Calculated properties

Sb3Te2Se2 (C2/m), S substituting for Te, 12.5% S / r2SCAN meta-GGA (remark: doubtful: the cells may differ in a second way, such as a distortion that only some of them made, so their differences needn't come from the stated change) / unit-cell edge length a: 14.60 Å / unit-cell edge length b: 4.124 Å / unit-cell parameter c: 7.433 Å / average distance from the dopant site to its 4 nearest neighbors: 2.903 Å / volumetric strain based on volume per atom: 0.701 %
CaTi2O4-type magnesium aluminate, P substitutional on Mg, 10% P / HSE06 hybrid DFT / unit-cell edge length a: 2.778 Å / unit-cell edge length b: 9.190 Å / unit-cell parameter c: 9.452 Å / average distance from the dopant site to its 6 nearest neighbors: 2.283 Å / volumetric strain based on volume per atom: 1.562 %
GaAl4PAs4 (Cm, no. 8) / r2SCAN meta-GGA / unit-cell edge length a: 20.71 Å / unit-cell edge length b: 3.984 Å / unit-cell parameter c: 5.631 Å
CdHg2Se2Te (Cm, no. 8), Sb substitutional on Te, 1 in 6 / r2SCAN meta-GGA / unit-cell edge length a: 7.694 Å / unit-cell edge length b: 13.33 Å / unit-cell parameter c: 7.302 Å / average distance from the dopant site to its 4 nearest neighbors: 2.740 Å / volumetric strain based on volume per atom: -0.333 %
BaCa3Pd8 (P3m1, no. 156), Y substitutional on Ca (next to 4 Ca and 12 Pd), 1 in 9 / r2SCAN meta-GGA / unit-cell edge length a: 5.483 Å / unit-cell parameter c: 9.014 Å / average distance from the dopant site to its 16 nearest neighbors: 3.219 Å / volumetric strain based on volume per atom: -0.022 %
ZrPdSi (Pnma, no. 62), Sn substitutional on Pd, 1 in 8 / r2SCAN meta-GGA / unit-cell edge length a: 6.653 Å / unit-cell edge length b: 3.929 Å / unit-cell parameter c: 7.684 Å / average distance from the dopant site to its 12 nearest neighbors: 2.919 Å / volumetric strain based on volume per atom: 1.975 %
Pb3Se2Te (P2/m, no. 10) / HSE06 hybrid DFT / unit-cell edge length a: 7.703 Å / unit-cell edge length b: 4.447 Å / unit-cell parameter c: 10.90 Å / mass per unit volume: 8.070 g cm⁻³ / mean nearest-neighbour distance: 3.118 Å / interaxial angle β in the conventional cell: 90.03 °
InGa2AlP4 (Pm), Hg substituting for In, 1 in 4 / r2SCAN meta-GGA / unit-cell edge length a: 6.833 Å / unit-cell edge length b: 3.915 Å / unit-cell parameter c: 6.853 Å / average distance from the dopant site to its 4 nearest neighbors: 2.498 Å / volumetric strain based on volume per atom: -0.305 %
VPt12Au3 (P4/mmm, no. 123) / r2SCAN meta-GGA / unit-cell edge length a: 3.956 Å / unit-cell parameter c: 15.84 Å
ScAgP2O7 (C2, no. 5), As substitutional on P, 1 in 6 / r2SCAN meta-GGA / unit-cell edge length a: 6.855 Å / unit-cell edge length b: 8.551 Å / unit-cell parameter c: 4.701 Å / average distance from the dopant site to its 4 nearest neighbors: 1.687 Å / volumetric strain based on volume per atom: 1.689 %
silicon carbide (SiC) (P4_2/mnm, no. 136) / r2SCAN meta-GGA / unit-cell edge length a: 5.287 Å / unit-cell parameter c: 3.075 Å / mass per unit volume: 3.098 g cm⁻³ / mean nearest-neighbour distance: 1.859 Å / mean separation ⟨d⟩ between silicon and its 4 closest neighbors: 1.882 Å; vs expt.: SiC (phase not stated): density = 3211 kg/m³ (whisker)
Co3AgCu (Pm) / DFT (PBEsol) / unit-cell edge length a: 2.553 Å / unit-cell edge length b: 4.160 Å / unit-cell parameter c: 11.31 Å